Simulation summary

According to rev-vdW-DF2, an ordered monolayer of the phosphonic acid C10H6F17O3P (R-PO(OH)2 → RPO3H* + H*, R = 1H,1H,2H,2H-perfluorodecyl, H* on a surface anion) on bare MgO(100) (3.79 molecules per nm², 2 per cell) (remark: protons moved, so the layer isn't quite the equation's product; the molecules pull a cation off the surface, and may etch it) has a number of tail bonds in the gauche conformation of 0 per cell, an average number of bonds to the surface of 3.5 per molecule and an average length of the bonds between the molecule's oxygen and surface magnesium of 2.10 Å.

At the rev-vdW-DF2 level, an ordered monolayer of the carboxylic acid C12H24O2 (R-COOH → RCOO* + H*, R = undecyl, H* on a surface anion) on bare AlN(10-10) (2.59 molecules per nm², 2 per cell) shows a number of tail bonds in the gauche conformation of 0 per cell, an average number of bonds to the surface of 2 per molecule and an average length of the bonds between the molecule's oxygen and surface aluminum of 1.88 Å.

At the rev-vdW-DF2 level, an ordered monolayer of the phosphonic acid C4H11O3P (R-PO(OH)2 → RPO3* + H2, R = butyl) on bare Au(111) (4.58 molecules per nm², 1 per cell) (remark: without the herringbone reconstruction) shows a number of tail bonds in the gauche conformation of 0 per cell, an average number of bonds to the surface of 3 per molecule and an average length of the bonds between the molecule's oxygen and surface gold of 2.14 Å.

According to rev-vdW-DF2, an ordered monolayer of the thiol C4H10S (R-SH → RS* + H*, R = butyl, H* on a surface anion) on clean rutile GeO2 (110) surface (packing density 3.74 molecules/nm², 2 per supercell) (remark: sensitive to the slab's thickness) has a number of tail bonds in the gauche conformation of 0 per cell, an average number of bonds to the surface of 1 per molecule and an average length of the bonds between the molecule's sulfur and surface germanium of 2.34 Å.